Simulation summary

| compound | space group | system | theory | remark | result |
|---|---|---|---|---|---|
| Al2GaGe3P3S3 | P31m | - | rVV10 | - | conduction-band effective mass 0.35 m0 |
| In2CdF4 | I4/mmm | +2.4% biaxial strain in the (001) plane | r²SCAN+rVV10 | - | strain energy 6.436 meV/atom; average in-plane stress (tensile positive) 2.594 GPa |
| CrGaMn2 | Fm-3m | - | DFT-PBEsol | doubtful | electronic density of states near the Fermi level (within about 0.2 eV) 0.788 states/eV per atom; mean carrier speed at the Fermi energy 2.211 10⁵ m/s; spin polarization ratio near the Fermi energy -74.70 %; maximum site-projected spin moment 0.935 μ_B |
| CdSnSiO5 | C2/c | - | DFT-HSE06 | without LO-TO splitting | highest Γ-point phonon frequency 968 1/cm |